Calculated properties

reactant complex of the gas-phase reaction Al(CH3CH(CH3)O)(CH3)2 + SiH(NH2)3 → AlH(CH3)2 + Si(NH2)3(OCH(CH3)2), singlet; second reactant: a molecular model of a hydride on nitride; surface modeled: silicon nitride | PW6B95-D3(BJ)//ωB97X-D3(BJ) (remark: not checked against measurements) | enthalpy at 298 K relative to the separated reactants: -108.4 kJ/mol
product complex of the gas-phase reaction Si(CH3)3(NHSi(CH3)3) + Si(OH)(OSiH3)3 → Si(OH)(CH3)3 + Si(CH3)3(NHSi(OSiH3)3), singlet; second reactant: a molecular model of a lone silanol; surface modeled: silica | PBE0-D3(BJ)//ωB97X-D3(BJ) (remark: not checked against measurements) | enthalpy at 298 K relative to the separated reactants: -49.1 kJ/mol
post-reactive complex for SiHCl₃ + AlI₃ → SiCl₃I + AlHI₂ (ligand exchange, gas phase), spin multiplicity 1 | PW6B95-D3(BJ)//ωB97X-D3(BJ) (remark: not checked against measurements) | enthalpy at 298 K relative to the separated reactants: 75.8 kJ/mol
reactant complex of the gas-phase abstraction CuCl + SiCl3 → Cu + SiCl4, spin-1/2 state | PW6B95-D3(BJ)//ωB97X-D3(BJ) (remark: not checked against measurements) | enthalpy at 298 K relative to the separated reactants: -125.3 kJ/mol
reactant complex of the gas-phase reaction CH3C(O)OH + SiF(OSiH3)3 → HF + Si(OSiH3)3(OC(O)(CH3)), singlet; second reactant: a molecular model of a fluoride; surface modeled: silica | PBE0-D3(BJ)//ωB97X-D3(BJ) (remark: not checked against measurements) | enthalpy at 298 K relative to the separated reactants: -35.4 kJ/mol
reactant complex of the gas-phase oxidative addition RhCp + HI → RhHCpI, spin multiplicity 3 | PBE0-D3(BJ)//ωB97X-D3(BJ) (remark: not checked against measurements) | enthalpy at 298 K relative to the separated reactants: -84.1 kJ/mol
post-reactive complex for WOCl₄ + AlH(CH₃)₂ → WH(O)Cl₃ + Al(CH₃)₂Cl (ligand exchange, gas phase), spin multiplicity 1 | PW6B95-D3(BJ)//ωB97X-D3(BJ) (remark: not checked against measurements) | enthalpy at 298 K relative to the separated reactants: -164.4 kJ/mol
the reactant complex of the gas-phase ligand exchange Al(CH3)2Cl + SiH3N(CH3)2 → Al(N(CH3)2)(CH3)2 + SiH3Cl, singlet | r²SCAN-D4//ωB97X-D3(BJ) (remark: not checked against measurements) | enthalpy at 298 K relative to the separated reactants: -109.4 kJ/mol
reactant-side complex (gas-phase protolysis, NbI₅ + N₂H₄ → Nb(NH₂NH)I₄ + HI), spin multiplicity 1 | PW6B95-D3(BJ)//ωB97X-D3(BJ) (remark: not checked against measurements) | enthalpy at 298 K relative to the separated reactants: -111.7 kJ/mol
reactant-complex minimum on the gas-phase potential energy surface for the protolysis RhCl(CO)₂ + (CH₃)₂NNH₂ → Rh(CH₃N(CH₃)NH)(CO)₂ + HCl, spin multiplicity 1 | PBE0-D3(BJ)//ωB97X-D3(BJ) (remark: not checked against measurements) | enthalpy at 298 K relative to the separated reactants: -155.4 kJ/mol
intermediate of the gas-phase oxidative addition RhCp + H2 → RhH2Cp, triplet PES, product bonds already made and reactant bonds still in place | PW6B95-D3(BJ)//ωB97X-D3(BJ) (remark: not checked against measurements) | enthalpy at 298 K relative to the separated reactants: -67.3 kJ/mol
reactant complex of the gas-phase ligand exchange Ru(dmpd)2 + Al(CH3)3 → Ru(dmpd)(CH3) + Al(dmpd)(CH3)2, singlet; dmpd: 2,4-dimethylpentadienyl | ωB97M-V//ωB97X-D3(BJ) (remark: not checked against measurements) | enthalpy at 298 K relative to the separated reactants: -34.2 kJ/mol
gas-phase TaF₅···SiH₂Cl₂ adduct formed prior to ligand exchange to TaClF₄ and SiH₂ClF, spin multiplicity 1 | r²SCAN-D4//ωB97X-D3(BJ) (remark: not checked against measurements) | enthalpy at 298 K relative to the separated reactants: -28.4 kJ/mol
the reactant complex of the gas-phase abstraction TiBr4 + CH3 → TiBr3 + CH3Br, doublet | r²SCAN-D4//ωB97X-D3(BJ) (remark: not checked against measurements) | enthalpy at 298 K relative to the separated reactants: -0.7 kJ/mol
reactant complex of the gas-phase ligand exchange Cu(acac)2 + SiH2Cl2 → Cu(acac)Cl + SiH2ClOC(CH3)(CHC(CH3)(O)), doublet; acac: acetylacetonate | PBE0-D3(BJ)//ωB97X-D3(BJ) (remark: not checked against measurements) | enthalpy at 298 K relative to the separated reactants: -24.3 kJ/mol
an intermediate of the gas-phase ligand exchange Rh(C2H4)2Cp + AlCl3 → Rh(C2H4)2Cl + AlCpCl2, singlet, with both the old and the new bonds | PW6B95-D3(BJ)//ωB97X-D3(BJ) (remark: not checked against measurements) | enthalpy at 298 K relative to the separated reactants: -27.1 kJ/mol
the product complex of the gas-phase ligand exchange AlF3 + TiCl4 → AlClF2 + TiCl3F, singlet | PW6B95-D3(BJ)//ωB97X-D3(BJ) (remark: not checked against measurements) | enthalpy at 298 K relative to the separated reactants: -108.4 kJ/mol
post-reactive complex for RhF₆ + Al(CH₃)₃ → Rh(CH₃)F₅ + Al(CH₃)₂F (ligand exchange, gas phase), on the quartet potential energy surface | PW6B95-D3(BJ)//ωB97X-D3(BJ) (remark: not checked against measurements) | enthalpy at 298 K relative to the separated reactants: -664.0 kJ/mol
reactant-side complex (C₆H₅NH₂ + Si(OH)(OSiH₃)₃ → H₂O + Si(OSiH₃)₃(NHC₆H₅), gas phase), singlet; second reactant: a molecular model of a lone silanol; surface modeled: silica | PW6B95-D3(BJ)//ωB97X-D3(BJ) (remark: not checked against measurements) | enthalpy at 298 K relative to the separated reactants: -34.3 kJ/mol
post-reactive complex for SiHCl₃ + Al(C₂H₅)₃ → SiCl₃CH₂CH₃ + AlH(C₂H₅)₂ (ligand exchange, gas phase), spin multiplicity 1 | PW6B95-D3(BJ)//ωB97X-D3(BJ) (remark: not checked against measurements) | enthalpy at 298 K relative to the separated reactants: -61.2 kJ/mol
post-reaction complex of the abstraction MoO₂Cl₂ + CH₃ → MoO₂Cl + CH₃Cl in the gas phase, spin-1/2 state | ωB97M-V//ωB97X-D3(BJ) (remark: not checked against measurements) | enthalpy at 298 K relative to the separated reactants: -19.0 kJ/mol
post-reactive complex for HfCl₄ + Si₂H₆ → HfHCl₃ + SiH₃SiH₂Cl (ligand exchange, gas phase), spin multiplicity 1 | ωB97M-V//ωB97X-D3(BJ) (remark: not checked against measurements) | enthalpy at 298 K relative to the separated reactants: 84.5 kJ/mol
reactant complex (RC) of the oxidative addition Ru(C₆H₆)(g) + CH₃CH₂I(g) → Ru(C₂H₅)(C₆H₆)I(g), spin multiplicity 3 | r²SCAN-D4//ωB97X-D3(BJ) (ωB97X-V for some structures) (remark: not checked against measurements) | enthalpy at 298 K relative to the separated reactants: -109.7 kJ/mol
reactant-complex minimum on the gas-phase potential energy surface for HfCl₄ + Si(O)(OSiH₃)₂ → Hf(OSiCl(OSiH₃)₂)Cl₃, singlet; second reactant: a molecular model of a silanone, which is an Si=O; surface modeled: silica | ωB97M-V//ωB97X-D3(BJ) (remark: not checked against measurements) | enthalpy at 298 K relative to the separated reactants: -98.1 kJ/mol